Relaxed structures from a DFT study of Be on Si's site at the Lomer edge dislocation in Si (Fd-3m)

They can include metastable forms and reference structures, such as a clean host or a free molecule. Learned potentials proposed many of the starting structures, and made any amorphous part.

The defect in the dipole's cell (BeSi559), relaxed in r2SCAN:
560
Lattice="19.118 -19.3038 -1.9265 19.1181 19.3038 1.9234 0 0 15.3992" pbc="T T T"
Si 19.179 -17.249 -0.003
Si 21.198 -15.867 -0.003
Si 17.368 -15.845 -0.003
Si 15.869 -11.684 -0.007
Si 19.608 -11.744 -0.005
Si 23.456 -11.738 -0.004
Si 12.115 -11.532 0.011
Si 21.537 -10.352 -0.005
Si 25.441 -10.377 -0.004
Si 10.194 -10.259 0.012
Si 14.041 -10.279 0.003
Si 17.764 -10.324 -0.006
Si 8.272 -6.46 0
Si 12.115 -6.46 -0.001
Si 15.823 -6.303 -0.002
Si 19.528 -6.194 -0.002
Si 23.394 -6.174 -0.002
Si 27.349 -6.046 -0.002
Si 31.275 -6.046 -0.002
Si 10.193 -5.227 0
Si 6.489 -5.011 -0.001
Si 13.898 -5.012 -0.001
Si 17.579 -4.812 -0.003
Si 21.395 -4.809 -0.002
Si 33.336 -4.75 -0.001
Si 25.288 -4.75 -0.001
Si 29.312 -4.585 -0.001
Si 9.002 -1.232 -0.002
Si 11.386 -1.233 -0.002
Si 5.398 -0.756 -0.002
Si 14.988 -0.755 -0.004
Si 1.521 -0.702 -0.004
Si 18.866 -0.702 -0.006
Si 22.743 -0.661 -0.01
Si 35.881 -0.661 -0.011
Si 26.659 -0.576 0.006
Si 31.966 -0.576 0.006
Si 18.837 -18.592 1.924
Si 17.564 -14.486 1.921
Si 21.381 -14.497 1.922
Si 19.517 -13.109 1.922
Si 23.385 -13.139 1.922
Si 15.813 -12.991 1.922
Si 10.194 -8.985 1.934
Si 14.048 -8.996 1.927
Si 17.773 -8.985 1.921
Si 21.542 -8.961 1.921
Si 25.444 -8.942 1.922
Si 29.312 -8.936 1.922
Si 8.259 -7.728 1.929
Si 12.128 -7.728 1.928
Si 15.892 -7.612 1.925
Si 19.62 -7.565 1.921
Si 23.464 -7.577 1.922
Si 27.373 -7.494 1.922
Si 10.193 -3.98 1.923
Si 6.58 -3.707 1.922
Si 13.808 -3.707 1.921
Si 17.395 -3.452 1.92
Si 21.223 -3.432 1.92
Si 25.164 -3.354 1.926
Si 33.46 -3.354 1.926
Si 29.313 -3.127 1.926
Si 8.504 -2.465 1.923
Si 11.883 -2.466 1.923
Si 4.978 -2.089 1.923
Si 15.408 -2.088 1.921
Si 19.207 -2.047 1.92
Si 23.068 -2.017 1.92
Si 35.556 -2.017 1.919
Si 27.062 -1.914 1.933
Si 31.562 -1.914 1.933
Si 7.932 1.9 1.923
Si 12.455 1.899 1.923
Si 3.924 2.025 1.923
Si 16.464 2.025 1.923
Si 20.327 2.055 1.923
Si 24.125 2.097 1.924
Si 34.499 2.098 1.922
Si 27.637 2.479 1.938
Si 30.986 2.478 1.939
Si 10.193 3.111 1.923
Si 6.033 3.344 1.923
Si 14.354 3.343 1.923
Si 18.308 3.437 1.923
Si 22.138 3.458 1.923
Si 25.719 3.723 1.921
Si 32.905 3.723 1.92
Si 29.312 4.008 1.916
Si 8.253 7.478 1.923
Si 12.135 7.478 1.923
Si 16.05 7.565 1.922
Si 19.898 7.559 1.92
Si 23.636 7.62 1.917
Si 27.391 7.772 1.934
Si 10.194 8.918 1.923
Si 14.065 8.926 1.923
Si 17.969 8.95 1.922
Si 21.742 8.981 1.919
Si 25.464 9.025 1.927
Si 23.682 13.001 1.922
Si 16.113 13.13 1.924
Si 19.977 13.109 1.923
Si 18.11 14.496 1.924
Si 21.926 14.492 1.923
Si 19.187 -17.248 3.848
Si 21.204 -15.866 3.848
Si 17.377 -15.842 3.848
Si 15.883 -11.678 3.849
Si 19.615 -11.742 3.848
Si 23.46 -11.737 3.847
Si 12.121 -11.549 3.849
Si 21.541 -10.35 3.847
Si 25.443 -10.377 3.847
Si 10.193 -10.278 3.849
Si 14.044 -10.285 3.849
Si 17.773 -10.317 3.849
Si 8.269 -6.451 3.849
Si 12.118 -6.45 3.848
Si 15.827 -6.297 3.848
Si 19.528 -6.194 3.846
Si 23.392 -6.175 3.848
Si 27.349 -6.048 3.848
Si 31.276 -6.048 3.848
Si 10.193 -5.223 3.849
Si 6.485 -5.005 3.848
Si 13.902 -5.005 3.848
Si 17.582 -4.807 3.847
Si 21.396 -4.807 3.846
Si 25.286 -4.752 3.849
Si 33.338 -4.753 3.849
Si 29.312 -4.587 3.85
Si 9.002 -1.234 3.848
Si 11.385 -1.235 3.849
Si 5.404 -0.758 3.849
Si 14.983 -0.758 3.848
Si 1.53 -0.706 3.849
Si 18.857 -0.707 3.848
Si 22.731 -0.668 3.848
Si 35.894 -0.667 3.847
Si 7.54 0.551 3.849
Si 12.847 0.551 3.848
Si 3.594 0.672 3.849
Si 16.793 0.672 3.848
Si 20.668 0.712 3.848
Si 34.085 0.764 3.849
Si 10.194 4.571 3.848
Si 6.161 4.74 3.848
Si 14.226 4.74 3.848
Si 18.125 4.807 3.848
Si 21.943 4.817 3.847
Si 25.62 5.028 3.846
Si 33.003 5.028 3.845
Si 29.312 5.235 3.849
Si 8.228 6.031 3.848
Si 12.159 6.031 3.848
Si 16.12 6.165 3.848
Si 19.989 6.195 3.848
Si 23.692 6.314 3.847
Si 27.4 6.482 3.848
Si 31.224 6.482 3.848
Si 17.964 10.342 3.848
Si 21.733 10.32 3.845
Si 14.062 10.361 3.848
Si 16.042 11.726 3.848
Si 19.884 11.739 3.847
Si 23.614 11.692 3.849
Si 12.132 11.809 3.849
Si 18.283 15.872 3.846
Si 22.11 15.852 3.846
Si 20.298 17.257 3.845
Si 26.669 -0.553 3.85
Si 31.956 -0.553 3.85
Si 24.54 0.764 3.85
Si 28.122 1.237 3.855
Si 30.501 1.237 3.857
Si 25.458 10.307 3.852
Si 18.837 -18.592 5.773
Si 17.564 -14.487 5.774
Si 21.381 -14.497 5.773
Si 19.517 -13.109 5.773
Si 23.385 -13.139 5.773
Si 15.813 -12.991 5.775
Si 10.194 -8.984 5.764
Si 14.048 -8.995 5.77
Si 17.773 -8.983 5.776
Si 21.541 -8.961 5.773
Si 25.443 -8.943 5.773
Si 29.312 -8.937 5.773
Si 8.259 -7.727 5.77
Si 12.128 -7.727 5.769
Si 15.892 -7.611 5.772
Si 19.622 -7.562 5.774
Si 23.463 -7.578 5.773
Si 27.373 -7.495 5.773
Si 10.193 -3.98 5.774
Si 6.58 -3.708 5.775
Si 13.807 -3.709 5.775
Si 17.392 -3.454 5.774
Si 21.218 -3.437 5.772
Si 25.163 -3.351 5.772
Si 33.461 -3.352 5.772
Si 29.312 -3.123 5.772
Si 8.504 -2.466 5.774
Si 11.883 -2.467 5.774
Si 4.98 -2.09 5.775
Si 15.406 -2.089 5.774
Si 19.204 -2.05 5.774
Si 23.061 -2.024 5.772
Si 35.562 -2.024 5.772
Si 27.059 -1.906 5.772
Si 31.565 -1.907 5.772
Si 7.934 1.899 5.774
Si 12.453 1.899 5.774
Si 3.928 2.025 5.774
Si 16.459 2.025 5.773
Si 20.319 2.056 5.773
Si 24.115 2.1 5.773
Si 34.509 2.101 5.771
Si 27.624 2.477 5.772
Si 30.999 2.476 5.773
Si 10.193 3.111 5.774
Si 6.036 3.344 5.774
Si 14.351 3.343 5.774
Si 18.302 3.438 5.774
Si 22.128 3.461 5.773
Si 25.708 3.727 5.773
Si 32.915 3.727 5.772
Si 29.312 3.993 5.772
Si 8.254 7.478 5.774
Si 12.134 7.478 5.774
Si 16.046 7.566 5.774
Si 19.891 7.562 5.773
Si 23.622 7.626 5.773
Si 27.384 7.755 5.773
Si 10.194 8.918 5.774
Si 14.062 8.927 5.774
Si 17.964 8.952 5.774
Si 21.732 8.987 5.774
Si 25.461 9.019 5.773
Si 23.678 13.007 5.772
Si 16.114 13.128 5.774
Si 19.977 13.109 5.772
Si 18.11 14.497 5.771
Si 21.923 14.497 5.772
Si 19.179 -17.249 7.699
Si 21.198 -15.867 7.699
Si 17.367 -15.845 7.699
Si 15.869 -11.683 7.704
Si 19.608 -11.744 7.7
Si 23.455 -11.738 7.699
Si 12.114 -11.532 7.687
Si 21.536 -10.352 7.699
Si 25.441 -10.378 7.698
Si 10.193 -10.259 7.686
Si 14.041 -10.278 7.694
Si 17.764 -10.323 7.702
Si 8.272 -6.459 7.699
Si 12.115 -6.459 7.699
Si 15.824 -6.302 7.7
Si 19.529 -6.192 7.699
Si 23.392 -6.174 7.697
Si 27.349 -6.047 7.696
Si 31.276 -6.047 7.696
Si 10.193 -5.226 7.699
Si 6.489 -5.01 7.7
Si 13.898 -5.011 7.699
Si 17.579 -4.81 7.7
Si 21.396 -4.806 7.7
Si 25.286 -4.751 7.695
Si 33.338 -4.751 7.695
Si 29.312 -4.586 7.695
Si 9.002 -1.234 7.699
Si 11.385 -1.234 7.7
Si 5.403 -0.757 7.701
Si 14.983 -0.757 7.699
Si 1.53 -0.706 7.7
Si 18.857 -0.706 7.699
Si 22.731 -0.668 7.697
Si 35.894 -0.667 7.696
Si 26.669 -0.553 7.694
Si 31.956 -0.553 7.694
Si 7.54 0.551 7.699
Si 12.847 0.551 7.699
Si 3.594 0.672 7.7
Si 16.793 0.673 7.699
Si 20.668 0.712 7.698
Si 24.54 0.764 7.696
Si 34.085 0.764 7.694
Si 28.122 1.237 7.688
Si 30.501 1.237 7.69
Si 10.194 4.571 7.699
Si 6.161 4.74 7.699
Si 14.226 4.74 7.699
Si 18.124 4.807 7.699
Si 21.943 4.817 7.7
Si 25.62 5.028 7.7
Si 33.003 5.027 7.699
Si 29.312 5.234 7.696
Si 8.228 6.031 7.699
Si 12.159 6.031 7.699
Si 16.12 6.165 7.699
Si 19.989 6.194 7.699
Si 23.692 6.313 7.699
Si 27.4 6.482 7.697
Si 31.224 6.482 7.696
Si 17.964 10.342 7.7
Si 21.732 10.322 7.701
Si 25.457 10.309 7.694
Si 14.063 10.361 7.699
Si 16.043 11.726 7.7
Si 19.883 11.742 7.7
Si 23.613 11.694 7.696
Si 12.133 11.809 7.699
Si 22.113 15.85 7.699
Si 18.287 15.867 7.698
Si 20.302 17.254 7.698
Si 18.821 -18.593 9.623
Si 17.533 -14.489 9.626
Si 21.365 -14.498 9.625
Si 19.498 -13.113 9.626
Si 23.375 -13.141 9.624
Si 15.78 -13 9.631
Si 10.193 -8.998 9.623
Si 14.042 -9.003 9.624
Si 17.772 -8.983 9.624
Si 21.541 -8.96 9.623
Si 25.443 -8.942 9.622
Si 29.312 -8.935 9.622
Si 8.263 -7.733 9.624
Si 12.124 -7.733 9.623
Si 15.886 -7.617 9.624
Si 19.62 -7.563 9.623
Si 23.463 -7.576 9.622
Si 27.373 -7.494 9.622
Si 10.193 -3.982 9.624
Si 6.581 -3.709 9.625
Si 13.807 -3.71 9.624
Si 17.394 -3.452 9.625
Si 21.223 -3.431 9.626
Si 25.164 -3.353 9.618
Si 33.46 -3.353 9.619
Si 29.312 -3.126 9.618
Si 8.505 -2.467 9.624
Si 11.883 -2.468 9.625
Si 4.979 -2.09 9.626
Si 15.407 -2.089 9.624
Si 19.207 -2.048 9.625
Si 23.068 -2.017 9.625
Si 35.555 -2.016 9.625
Si 27.062 -1.914 9.612
Si 31.562 -1.913 9.612
Si 7.932 1.9 9.625
Si 12.455 1.899 9.625
Si 3.924 2.025 9.625
Si 16.464 2.025 9.624
Si 20.327 2.055 9.624
Si 24.125 2.097 9.622
Si 34.499 2.098 9.62
Si 27.637 2.479 9.605
Si 30.986 2.478 9.607
Si 10.193 3.111 9.625
Si 6.033 3.344 9.624
Si 14.354 3.343 9.625
Si 18.308 3.437 9.625
Si 22.138 3.458 9.625
Si 25.718 3.723 9.625
Si 32.904 3.723 9.624
Si 29.312 4.008 9.629
Si 8.252 7.478 9.624
Si 12.135 7.477 9.624
Si 16.05 7.565 9.625
Si 19.898 7.56 9.626
Si 23.636 7.621 9.628
Si 27.39 7.773 9.61
Si 10.194 8.918 9.624
Si 14.065 8.926 9.625
Si 17.969 8.95 9.626
Si 21.741 8.982 9.626
Si 25.463 9.026 9.618
Si 23.681 13.003 9.624
Si 16.114 13.13 9.624
Si 19.976 13.112 9.625
Si 18.109 14.499 9.626
Si 21.926 14.494 9.625
Si 19.09 -17.239 11.548
Si 21.147 -15.867 11.547
Si 17.247 -15.835 11.547
Si 15.871 -11.679 11.548
Si 19.608 -11.743 11.547
Si 23.456 -11.737 11.547
Si 12.11 -11.564 11.548
Si 21.537 -10.351 11.547
Si 25.441 -10.376 11.547
Si 10.193 -10.278 11.549
Si 14.029 -10.291 11.548
Si 17.765 -10.32 11.548
Si 8.272 -6.46 11.549
Si 12.115 -6.46 11.548
Si 15.823 -6.303 11.548
Si 19.528 -6.194 11.547
Si 23.394 -6.173 11.546
Si 27.349 -6.046 11.546
Si 31.275 -6.046 11.546
Si 10.193 -5.227 11.549
Si 6.489 -5.011 11.549
Si 13.898 -5.012 11.549
Si 17.578 -4.811 11.548
Si 21.395 -4.808 11.547
Si 33.336 -4.75 11.545
Si 25.288 -4.75 11.545
Si 29.312 -4.585 11.546
Si 9.002 -1.233 11.549
Si 11.386 -1.234 11.55
Si 14.988 -0.756 11.55
Si 26.659 -0.576 11.538
Si 31.966 -0.575 11.538
Si 7.537 0.55 11.549
Si 12.85 0.55 11.549
Si 3.586 0.671 11.55
Si 16.801 0.671 11.548
Si 20.685 0.71 11.547
Si 24.567 0.759 11.544
Si 34.059 0.76 11.543
Si 28.136 1.186 11.489
Si 30.488 1.187 11.492
Si 10.194 4.572 11.549
Si 6.154 4.74 11.549
Si 14.233 4.74 11.55
Si 25.675 5.034 11.547
Si 32.948 5.033 11.546
Si 8.225 6.031 11.55
Si 12.162 6.03 11.55
Si 27.443 6.497 11.523
Si 31.179 6.496 11.524
Si 17.964 10.343 11.549
Si 21.733 10.322 11.548
Si 25.463 10.3 11.549
Si 14.063 10.362 11.549
Si 16.043 11.727 11.549
Si 19.885 11.741 11.548
Si 23.619 11.688 11.548
Si 12.132 11.81 11.548
Si 5.399 -0.757 11.551
Si 1.522 -0.702 11.553
Si 18.866 -0.703 11.552
Si 22.743 -0.661 11.555
Si 35.882 -0.66 11.554
Si 18.141 4.806 11.551
Si 21.972 4.814 11.552
Si 29.31 5.18 11.589
Si 16.129 6.163 11.55
Si 20.008 6.191 11.552
Si 23.725 6.304 11.556
Si 18.282 15.873 11.552
Si 22.111 15.852 11.55
Si 20.298 17.257 11.55
Si 18.821 -18.593 13.473
Si 17.535 -14.489 13.469
Si 21.366 -14.498 13.47
Si 19.499 -13.113 13.469
Si 23.376 -13.141 13.47
Si 15.78 -13 13.464
Si 10.194 -8.998 13.474
Si 14.042 -9.004 13.472
Si 17.772 -8.983 13.472
Si 21.542 -8.959 13.471
Si 25.444 -8.941 13.472
Si 29.312 -8.935 13.472
Si 8.263 -7.734 13.474
Si 12.124 -7.733 13.473
Si 15.887 -7.617 13.472
Si 19.62 -7.563 13.472
Si 23.464 -7.576 13.471
Si 27.373 -7.493 13.472
Si 10.193 -3.982 13.474
Si 6.581 -3.71 13.474
Si 13.806 -3.711 13.473
Si 17.393 -3.455 13.472
Si 21.22 -3.437 13.472
Si 25.166 -3.354 13.472
Si 33.459 -3.354 13.472
Si 29.313 -3.125 13.472
Si 8.505 -2.467 13.473
Si 11.882 -2.468 13.474
Si 4.98 -2.092 13.474
Si 15.407 -2.092 13.473
Si 19.206 -2.052 13.473
Si 23.065 -2.026 13.472
Si 35.559 -2.026 13.471
Si 27.062 -1.911 13.472
Si 31.563 -1.911 13.472
Si 7.922 1.901 13.473
Si 12.466 1.901 13.473
Si 3.889 2.028 13.474
Si 16.5 2.028 13.473
Si 20.417 2.064 13.473
Si 24.329 2.125 13.472
Si 34.297 2.126 13.471
Si 27.97 2.423 13.471
Si 30.653 2.425 13.473
Si 10.193 3.113 13.473
Si 6.015 3.344 13.473
Si 14.372 3.343 13.473
Si 18.36 3.437 13.473
Si 22.261 3.467 13.473
Si 26.001 3.759 13.472
Si 32.625 3.759 13.471
Be 29.31 4.217 13.472
Si 8.253 7.479 13.473
Si 12.135 7.478 13.473
Si 16.05 7.566 13.474
Si 19.898 7.561 13.473
Si 23.634 7.626 13.473
Si 27.395 7.74 13.472
Si 10.194 8.919 13.473
Si 14.065 8.927 13.473
Si 17.969 8.952 13.473
Si 21.74 8.985 13.473
Si 25.476 9.013 13.473
Si 23.682 13.002 13.472
Si 16.113 13.13 13.473
Si 19.977 13.11 13.473
Si 18.11 14.496 13.473
Si 21.926 14.492 13.473
Si 7.536 0.55 15.398
Si 12.85 0.551 15.398
Si 3.585 0.672 15.398
Si 16.802 0.672 15.397
Si 20.685 0.711 15.398
Si 24.566 0.759 15.401
Si 34.059 0.76 15.4
Si 10.194 4.572 15.398
Si 6.155 4.74 15.397
Si 14.233 4.739 15.397
Si 18.141 4.805 15.396
Si 21.973 4.814 15.395
Si 25.676 5.034 15.398
Si 32.948 5.033 15.397
Si 29.313 5.179 15.355
Si 8.225 6.031 15.397
Si 12.163 6.03 15.397
Si 16.129 6.162 15.396
Si 20.008 6.19 15.394
Si 23.726 6.304 15.389
Si 27.445 6.496 15.42
Si 31.181 6.496 15.42
Si 17.964 10.343 15.398
Si 21.733 10.322 15.397
Si 25.463 10.3 15.396
Si 14.062 10.362 15.398
Si 16.042 11.727 15.398
Si 19.884 11.741 15.398
Si 23.619 11.687 15.396
Si 12.132 11.811 15.398
Si 22.112 15.849 15.398
Si 18.285 15.867 15.398
Si 20.3 17.252 15.398
Si 28.136 1.187 15.453
Si 30.488 1.186 15.454
